[r2SCAN+rVV10] PdBr [R-3m]: layer strain when freed = -0.6 %, layer spacing in the crystal = 7.07 Å, shortest contact between layers = 3.70 Å